Simulation summary

crystal  space group  system  theory  remark  result
(0 0 1)-oriented FeCo₄Ni₄ surface  I4/mmm, no. 139  6.9 Å thin film  r2SCAN  -  density of states within about 0.2 eV of the Fermi level 1.016 states/eV per atom; spin polarisation near the Fermi level -71.78 %; largest spin moment on one atom 3.275 μB
PdAu8  -  (110) film, about 12 Å thick ({100} on the underlying cubic axes)  PBEsol  doubtful  density of states within about 0.2 eV of the Fermi level 0.264 states/eV per atom
(101̄0)-oriented Ti₂Rh₃Cu surface  P3̄m1, no. 164  7.4 Å thin film  PBEsol  -  density of states within about 0.2 eV of the Fermi level 0.787 states/eV per atom
Cr2B  Fddd  (010) surface, 7.3 Å film  r2SCAN+rVV10  -  density of states within about 0.2 eV of the Fermi level 1.024 states/eV per atom
ScV₂B₆  P6/mmm, no. 191  -  HSEsol  -  density of states within about 0.2 eV of the Fermi level 0.249 states/eV per atom
(0 0 1)-oriented YPdAl surface  Pnma, no. 62  7.7 Å thin film  HSE03  -  density of states within about 0.2 eV of the Fermi level 0.677 states/eV per atom
(0 0 1)-oriented Ti₂Sn surface  Cmcm, no. 63  4.4 Å thin film  HSE06  -  density of states within about 0.2 eV of the Fermi level 0.907 states/eV per atom
Hf₃VTe₈  R3̄m, no. 166  nanosheet, 2L  rev-vdW-DF2  -  density of states within about 0.2 eV of the Fermi level 0.478 states/eV per atom; spin polarisation near the Fermi level 62.14 %
(1 0 0)-oriented Ta₂PtPd₄ surface  C2/m, no. 12  4.4 Å thin film  LDA  doubtful  density of states within about 0.2 eV of the Fermi level 0.663 states/eV per atom
Co₂Ni₂GeSi₃  Fmm2, no. 42  -  HSE06  -  density of states within about 0.2 eV of the Fermi level 0.148 states/eV per atom; spin polarisation near the Fermi level -28.80 %; largest spin moment on one atom 0.806 μB
Ru₄Co  -  slab cut parallel to the (0001) plane, approximately 11 Å thick, {111} in cubic notation, with iridium replacing the outermost ruthenium  LDA  -  density of states within about 0.2 eV of the Fermi level 1.302 states/eV per atom; spin polarisation near the Fermi level 1.53 %; largest spin moment on one atom 0.424 μB
LaPt  Fm-3m  (110) surface, 12.6 Å film  PBEsol  -  density of states within about 0.2 eV of the Fermi level 0.546 states/eV per atom
(1 1 0)-oriented WCr₄ surface  I4/m, no. 87  9.2 Å thin film  HSE06  -  density of states within about 0.2 eV of the Fermi level 0.522 states/eV per atom
(1 1 0)-oriented LaYAu₄ surface  P4/mmm, no. 123  10.6 Å thin film  PBEsol  -  density of states within about 0.2 eV of the Fermi level 0.478 states/eV per atom
(101̄0)-oriented Y₃Ag₂Al surface  P3̄m1, no. 164  17.5 Å thin film  r2SCAN+SOC  -  density of states within about 0.2 eV of the Fermi level 0.685 states/eV per atom
HfZrNbS6  P312  sheet, 1 layer  HSEsol  -  density of states within about 0.2 eV of the Fermi level 0.395 states/eV per atom